## CuPd2Mg in P4/mmm, no. 123, Co_Pd defect, on 1 of 16 sublattice sites
DFT (PBEsol) results
remark: doubtful: it relaxed to a cell whose proportions differ from the given one's by over 8%
substitution energy: 1.82 eV

## VZr6Sb2 in P31m, no. 157, In_Sb defect, on 1 of 6 sublattice sites
r2SCAN+rVV10 results
substitution energy: 1.43 eV